DFT results

| Compound | Symmetry | System | Theory | Remark | E_surf [J m⁻²] |
|---|---|---|---|---|---|
| ferruccite (sodium tetrafluoroborate) | Cmcm | (001) slab, 6.9 Å slab | DFT-PBE | - | 0.13 |
| Ba1 H1 Si1 Tl1(11-20) | P3m1 | 9.0 Å slab | PET-MAD-S 1.6 (machine-learned potential) | - | 0.68 |
| ZrMoP | P-62m | (10-10) surface, 11.9 Å film | DFT-PBEsol | - | 2.48 |
| titanium vanadium oxide (TiVO4) | P-42_1m | (100) slab, 9.1 Å slab | PW91 | doubtful: it includes the strain energy of another functional's geometry | 0.62 |
| strontium copper antimonide (SrCuSb) | P6_3/mmc | (11-20) slab, 4.5 Å slab | MACE-MPA-0 (machine-learned potential) | - | 0.71 |
| Mg2 N4 Si1 Sn1(100) | I-4 | 11.8 Å slab | DFT-PBEsol | - | 2.91 |
| ordered Sc0.5In0.5N(110) | P4/mmm | 4.6 Å slab | MACE-MPA-0 (machine-learned potential) | - | 0.92 |
| titanium cobalt nickel silicide (TiCoNiSi6) | I4mm | (100) slab, 5.5 Å slab | PET-OMat-S (machine-learned potential) | - | 1.42 |
| CaF2-type platinum dialuminide(111) | - | 17.0 Å slab | MEAM (force field) | - | 0.56 |
| TiCo2Al2 | I4mm | (110) surface, 7.9 Å film | DFT-PBEsol | - | 2.15 |
| PtNi2 intermetallic | Immm | (001) slab, 11.6 Å slab | DFT-r2SCAN | doubtful: it includes the strain energy of another functional's geometry | 2.21 |
| HfTiSi2 | Pmn21 | (100) surface, 3.7 Å film | rSCAN | doubtful: it includes the strain energy of another functional's geometry | 2.02 |
| Sn2GeSiO8 | Cmm2 | (100) surface, 9.6 Å film | DFT-PBEsol | - | 1.14 |
| HfZrC2 | P4/mmm | (110) surface, 9.3 Å film | DFT-PBEsol | - | 1.92 |
| Ge2 Si2 Ti1 V1(100) | C2 | 6.3 Å slab | DFT (LDA) | doubtful: it includes the strain energy of another functional's geometry | 1.93 |
| half-Heusler NiZnSb(110) | - | 8.3 Å slab | DFT-PBEsol | - | 1.09 |
| chalcopyrite copper gallium diselenide(110) | - | 8.0 Å slab | r²SCAN+D3(BJ) | - | 0.59 |
| ordered Ga0.5Al0.5N(11-20) | P3m1 | 6.3 Å slab | PBEsol+D3(BJ) | doubtful: it includes the strain energy of another functional's geometry | 2.50 |
| platinum nickel silicide (PtNiSi2) | Pmn2_1 | (100) slab, 3.5 Å slab | PET-OMAD-S (machine-learned potential) | - | 1.71 |
| CoAl2 intermetallic | P-3m1 | (11-20) slab, 6.9 Å slab | MEAM (force field) | - | 1.53 |
| barium germanide (BaGe5) | Imma | (110) slab, 6.3 Å slab | DFT-PBEsol | - | 0.66 |
| Al1 Ga1 N1 P1(11-20) | P3m1 | 5.2 Å slab | PET-OMat-S (machine-learned potential) | - | 0.67 |
| Ti2PtZn intermetallic | P4mm | (110) slab, 4.6 Å slab | DFT-PBE | - | 1.45 |
| lanthanum gold silicide (LaAu2Si2) | I4/mmm | (100) slab, 4.4 Å slab | SevenNet-0 (machine-learned potential) | - | 0.72 |
| aluminum copper indium oxide (AlCu2InO4) | P-3m1 | (11-20) slab, 7.8 Å slab | DFT-r2SCAN | - | 0.91 |
| OsSb2 (osmium diantimonide) | Pnnm | (100) slab, 11.9 Å slab | SevenNet-0 (machine-learned potential) | - | 1.59 |
| ZrTiO4 | P21212 | (010) surface, 12.8 Å film | PBE+U | doubtful: it includes the strain energy of another functional's geometry | 1.11 |
| Ni3Ga4 intermetallic | C2/m | (110) slab, 10.9 Å slab | MACE-MPA-0 (machine-learned potential) | - | 1.15 |
| D03 Mg3La(110) | - | 7.9 Å slab | PET-OMAD-S (machine-learned potential) | - | 0.68 |
| Ge2 Si2 Ta1 W1(100) | C2/m | 4.1 Å slab | DFT-PBE | - | 1.57 |
| Ge1 N4 Si2(010) | P2_1/m | 6.0 Å slab | DFT-PBE | - | 2.27 |
| IrInBi intermetallic | F-43m | (110) slab, 11.4 Å slab | DFT (LDA) | - | 0.97 |